Simulation summary

hexagonal niobium ruthenium boride Nb₇Ru₆B₈ [P6/m] by r2SCAN → absorptive part of the interband relative permittivity at 3 eV 24, absorptive part of the interband relative permittivity at 5 eV 14
tetragonal lanthanum cobalt gallium antimonide La₂CoGaSb [P4/mmm] by r2SCAN+rVV10 → absorptive part of the interband relative permittivity at 0.5 eV 27, absorptive part of the interband relative permittivity at 0.75 eV 18, absorptive part of the interband relative permittivity at 1 eV 14, absorptive part of the interband relative permittivity at 1.25 eV 20, absorptive part of the interband relative permittivity at 1.5 eV 16, absorptive part of the interband relative permittivity at 2 eV 18
LaYPt4In2 [P-6m2] by r2SCAN → absorptive part of the interband relative permittivity at 3 eV 9.9, absorptive part of the interband relative permittivity at 5 eV 9.0
Mg2Ir3PtSn4 [P-4m2] by r2SCAN → absorptive part of the interband relative permittivity at 3 eV 9.7, absorptive part of the interband relative permittivity at 5 eV 7.3
orthorhombic Ca-Rh compound Ca₃Rh [Cmcm] by r2SCAN+rVV10 → absorptive part of the interband relative permittivity at 0.5 eV 40, absorptive part of the interband relative permittivity at 0.75 eV 36, absorptive part of the interband relative permittivity at 1 eV 32, absorptive part of the interband relative permittivity at 1.25 eV 23, absorptive part of the interband relative permittivity at 1.5 eV 15, absorptive part of the interband relative permittivity at 2 eV 11
TiNbMnRh [P4mm] by r2SCAN → absorptive part of the interband relative permittivity at 3 eV 19, absorptive part of the interband relative permittivity at 5 eV 12
β-AuSe [C2/m] by r2SCAN+rVV10 → absorptive part of the interband relative permittivity at 0.5 eV 0.00, absorptive part of the interband relative permittivity at 0.75 eV 0.03, absorptive part of the interband relative permittivity at 1 eV 3.0, absorptive part of the interband relative permittivity at 1.25 eV 7.5, absorptive part of the interband relative permittivity at 1.5 eV 18, absorptive part of the interband relative permittivity at 2 eV 20
tetragonal calcium nickel phosphide Ca₂Ni₆P₅ [I4/mmm] by r2SCAN → absorptive part of the interband relative permittivity at 0.5 eV 62, absorptive part of the interband relative permittivity at 0.75 eV 35, absorptive part of the interband relative permittivity at 1 eV 23, absorptive part of the interband relative permittivity at 1.25 eV 15, absorptive part of the interband relative permittivity at 1.5 eV 12, absorptive part of the interband relative permittivity at 2 eV 11
monoclinic Y-Zn-Al compound Y₃Zn₄Al₇ [C2/m] by r2SCAN → absorptive part of the interband relative permittivity at 0.5 eV 86, absorptive part of the interband relative permittivity at 0.75 eV 43, absorptive part of the interband relative permittivity at 1 eV 28, absorptive part of the interband relative permittivity at 1.25 eV 25, absorptive part of the interband relative permittivity at 1.5 eV 27, absorptive part of the interband relative permittivity at 2 eV 29
SrY4Pd5 [P4/mmm] by r2SCAN → absorptive part of the interband relative permittivity at 3 eV 5.4, absorptive part of the interband relative permittivity at 5 eV 8.8
InTiTe2 [P-3m1] by r2SCAN+rVV10 → absorptive part of the interband relative permittivity at 0.5 eV 39, absorptive part of the interband relative permittivity at 0.75 eV 14, absorptive part of the interband relative permittivity at 1 eV 6.8, absorptive part of the interband relative permittivity at 1.25 eV 7.5, absorptive part of the interband relative permittivity at 1.5 eV 8.2, absorptive part of the interband relative permittivity at 2 eV 12
rhombohedral Sc-Pd-Zn compound Sc₃PdZn₈ [R3m] by r2SCAN → absorptive part of the interband relative permittivity at 3 eV 12, absorptive part of the interband relative permittivity at 5 eV 13
cubic Ca-Zn-Ga compound Ca₁₂Zn₆Ga [Im3̄] by r2SCAN → absorptive part of the interband relative permittivity at 3 eV 4.5, absorptive part of the interband relative permittivity at 5 eV 3.0
tetragonal Ag₂SnSbSe₄ [I4/mmm] by r2SCAN+rVV10 → absorptive part of the interband relative permittivity at 3 eV 8.5, absorptive part of the interband relative permittivity at 5 eV 6.7
Fe3Co [Cmme] by r2SCAN → absorptive part of the interband relative permittivity at 0.5 eV 52, absorptive part of the interband relative permittivity at 0.75 eV 29, absorptive part of the interband relative permittivity at 1 eV 23, absorptive part of the interband relative permittivity at 1.25 eV 20, absorptive part of the interband relative permittivity at 1.5 eV 19, absorptive part of the interband relative permittivity at 2 eV 17
tetragonal Ca-Ag-Al compound Ca₅Ag₄Al [P4/mmm] by r2SCAN → absorptive part of the interband relative permittivity at 0.5 eV 48, absorptive part of the interband relative permittivity at 0.75 eV 25, absorptive part of the interband relative permittivity at 1 eV 9.1, absorptive part of the interband relative permittivity at 1.25 eV 6.9, absorptive part of the interband relative permittivity at 1.5 eV 6.8, absorptive part of the interband relative permittivity at 2 eV 6.9
ScFe3Ge2 [P6/mmm] by r2SCAN → absorptive part of the interband relative permittivity at 0.5 eV 41, absorptive part of the interband relative permittivity at 0.75 eV 52, absorptive part of the interband relative permittivity at 1 eV 48, absorptive part of the interband relative permittivity at 1.25 eV 38, absorptive part of the interband relative permittivity at 1.5 eV 28, absorptive part of the interband relative permittivity at 2 eV 22
rhombohedral Mg-Pd-Sn-Bi compound Mg₂Pd₄SnBi [R3̄m] by r2SCAN → absorptive part of the interband relative permittivity at 3 eV 14, absorptive part of the interband relative permittivity at 5 eV 6.9
monoclinic Ca-Ag-In compound CaAg₃In₂ [C2/m] by r2SCAN → absorptive part of the interband relative permittivity at 0.5 eV 99, absorptive part of the interband relative permittivity at 0.75 eV 62, absorptive part of the interband relative permittivity at 1 eV 43, absorptive part of the interband relative permittivity at 1.25 eV 30, absorptive part of the interband relative permittivity at 1.5 eV 21, absorptive part of the interband relative permittivity at 2 eV 17
tetragonal barium cobalt iridium phosphide BaCoIrP₂ [I4̄m2] by r2SCAN → absorptive part of the interband relative permittivity at 0.5 eV 18, absorptive part of the interband relative permittivity at 0.75 eV 14, absorptive part of the interband relative permittivity at 1 eV 17, absorptive part of the interband relative permittivity at 1.25 eV 20, absorptive part of the interband relative permittivity at 1.5 eV 18, absorptive part of the interband relative permittivity at 2 eV 11
trigonal scandium tin oxide Sc₆Sn₂O [P3̄m1] by r2SCAN → absorptive part of the interband relative permittivity at 3 eV 11, absorptive part of the interband relative permittivity at 5 eV 8.4
cubic chromium iron antimonide CrFeSb [F4̄3m] by r2SCAN → absorptive part of the interband relative permittivity at 0.5 eV 33, absorptive part of the interband relative permittivity at 0.75 eV 14, absorptive part of the interband relative permittivity at 1 eV 13, absorptive part of the interband relative permittivity at 1.25 eV 10, absorptive part of the interband relative permittivity at 1.5 eV 9.4, absorptive part of the interband relative permittivity at 2 eV 13
hexagonal Zr-Nb compound ZrNb₂ [P6₃/mmc] by r2SCAN → absorptive part of the interband relative permittivity at 0.5 eV 112, absorptive part of the interband relative permittivity at 0.75 eV 62, absorptive part of the interband relative permittivity at 1 eV 49, absorptive part of the interband relative permittivity at 1.25 eV 42, absorptive part of the interband relative permittivity at 1.5 eV 39, absorptive part of the interband relative permittivity at 2 eV 31
orthorhombic yttrium copper silicide Y₂CuSi [Amm2] by r2SCAN → absorptive part of the interband relative permittivity at 0.5 eV 43, absorptive part of the interband relative permittivity at 0.75 eV 32, absorptive part of the interband relative permittivity at 1 eV 27, absorptive part of the interband relative permittivity at 1.25 eV 21, absorptive part of the interband relative permittivity at 1.5 eV 17, absorptive part of the interband relative permittivity at 2 eV 15
tetragonal Ca-Zn-Al compound Ca₂Zn₃Al₅ [P4̄m2] by r2SCAN → absorptive part of the interband relative permittivity at 3 eV 19, absorptive part of the interband relative permittivity at 5 eV 4.5
Ti2WGa [P4/mmm] by r2SCAN → absorptive part of the interband relative permittivity at 0.5 eV 30, absorptive part of the interband relative permittivity at 0.75 eV 28, absorptive part of the interband relative permittivity at 1 eV 21, absorptive part of the interband relative permittivity at 1.25 eV 19, absorptive part of the interband relative permittivity at 1.5 eV 26, absorptive part of the interband relative permittivity at 2 eV 24
tetragonal Ba-Cu-Ga compound BaCu₂Ga₂ [I4/mmm] by r2SCAN → absorptive part of the interband relative permittivity at 0.5 eV 18, absorptive part of the interband relative permittivity at 0.75 eV 16, absorptive part of the interband relative permittivity at 1 eV 17, absorptive part of the interband relative permittivity at 1.25 eV 23, absorptive part of the interband relative permittivity at 1.5 eV 31, absorptive part of the interband relative permittivity at 2 eV 14
rhombohedral La-Rh-Pt compound La₃RhPt₈ [R3̄m] by r2SCAN → absorptive part of the interband relative permittivity at 3 eV 16, absorptive part of the interband relative permittivity at 5 eV 8.2
orthorhombic Ca-Rh-Bi compound CaRhBi [Pnma] by r2SCAN → absorptive part of the interband relative permittivity at 3 eV 9.5, absorptive part of the interband relative permittivity at 5 eV 7.1
rock-salt HoSb by r2SCAN+rVV10 → absorptive part of the interband relative permittivity at 0.5 eV 3.7, absorptive part of the interband relative permittivity at 0.75 eV 1.1, absorptive part of the interband relative permittivity at 1 eV 9.8, absorptive part of the interband relative permittivity at 1.25 eV 16, absorptive part of the interband relative permittivity at 1.5 eV 13, absorptive part of the interband relative permittivity at 2 eV 12
TiRh2Au [P4/mmm] by r2SCAN → absorptive part of the interband relative permittivity at 3 eV 26, absorptive part of the interband relative permittivity at 5 eV 5.5
tetragonal Mg₂Ir₅GeB₂ [P4/mbm] by r2SCAN → absorptive part of the interband relative permittivity at 0.5 eV 42, absorptive part of the interband relative permittivity at 0.75 eV 36, absorptive part of the interband relative permittivity at 1 eV 18, absorptive part of the interband relative permittivity at 1.25 eV 15, absorptive part of the interband relative permittivity at 1.5 eV 15, absorptive part of the interband relative permittivity at 2 eV 15